tetragonal MgYLuO4 (No. 107) by GGA-PBEsol (remark: doubtful) -> direction-averaged hole mass mh (harmonic mean) 1.367 mₑ
BiAsN2F2, 2D sheet by r2SCAN+rVV10 -> theoretical VBM–CBM gap 2.81 eV
hexagonal ordered Hg0.5Zn0.5S (No. 186) by LDA -> incompressibility 70 GPa
1T-tantalum diselenide, under biaxial strain of -1.5% in the (0001) plane by rev-vdW-DF2 -> DOS within ~0.2 eV of EF 0.495 states/eV per atom, Fermi velocity averaged over the Fermi surface 5.539 10⁵ m/s, strain energy Es 4.578 meV/atom, average of the two in-plane principal stresses (tension taken as positive) -2.309 GPa
trigonal W5MoN6 (No. 156) by PET-OMAD-S (machine-learned potential) -> frequency of the lowest Γ-point optical mode (negative values denote imaginary frequencies) 37.51 cm^-1
cubic Cs2NaFeF6 (No. 225) by GGA-PBE -> maximum site-projected spin moment 3.942 μB
rhombohedral LiAsNF (No. 160) by PBE0@PBE -> theoretical VBM–CBM gap 3.24 eV
hexagonal Cu3Pb (No. 187) by PBEsol+D3 -> DOS within ~0.2 eV of EF 0.407 states/eV per atom
trigonal Pb2Bi2Te5 (No. 164) by r2SCAN+rVV10 (remark: without LO-TO splitting) -> highest Γ-point phonon frequency 139 cm^-1
hexagonal ordered MnAs0.25P0.75 (No. 187) by LDA -> total magnetic moment per atom 1.16 μB/atom
cubic ordered Mn3Al0.5Ga0.5C (No. 225), ISPIN = 1 by optB88-vdW (remark: doubtful: it includes the strain energy of another functional's geometry) -> ΔE vs. FM start 139.2 meV per Mn atom
orthorhombic BiSbS3 (No. 26) by HSE06@PBE -> theoretical VBM–CBM gap 1.93 eV
Mg3Na2P2S (P4/mmm) by r²SCAN -> volume per atom 18.9 Å³/atom
tetragonal KNaPbN2 (No. 115) by rev-vdW-DF2 (remark: doubtful) -> DOS within ~0.2 eV of EF 0.162 states/eV per atom
tetragonal gold(I) iodide (AuI) (No. 138) by PBE+D3(BJ) -> electron effective mass m* 0.50 mₑ
rhombohedral RuNiCo2 (No. 160) by GGA-PBE -> density 9.781 g/cc, mean nearest-neighbour distance 2.500 Å, a 2.571 Å, c-axis lattice parameter 24.70 Å, mean Co-site bond distance (CN = 12) 2.537 Å
tetragonal RbSr3AsSe2 (No. 123) by vdW-DF-cx -> DOS within ~0.2 eV of EF 0.195 states/eV per atom, shear modulus (VRH average) 18.18 GPa, isotropic Young's modulus in the Voigt–Reuss–Hill (VRH) scheme 46.33 GPa, elastic constant C11 79.73 GPa, elastic constant C12 5.41 GPa, elastic constant C13 9.38 GPa
monoclinic LiAgF4 (No. 14), under 5 GPa by GGA-PBEsol (remark: doubtful) -> electron effective mass m* 5.10 mₑ
monoclinic ordered Ta0.25Nb0.75P (No. 5) by GGA-PBEsol -> volume per atom 15.5 Å³/atom
hexagonal IrRh2Co9 (No. 189) by LDA -> spin polarization around the Fermi energy -18.03 %, maximum site-projected spin moment 1.688 μB
cubic MnTi2O4 (No. 227), uniaxially strained by +3% along [001], zero transverse strain by PET-OMat-S (machine-learned potential) -> strain energy Es 5.589 meV/atom, σ_uniaxial (tensile > 0) 5.340 GPa
tetrataenite (FeNi), under biaxial strain of -1% in the (001) plane by GGA-PBEsol -> theoretical VBM–CBM gap 0.00 eV
PbSnSSe (R3m), -2% biaxial strain in the (0001) plane by GGA-PBEsol -> volume per atom 25.4 Å³/atom
tetragonal ordered In0.25Ga0.25Sc0.5N (No. 111) by GGA-PBE -> volume per atom 14.2 Å³/atom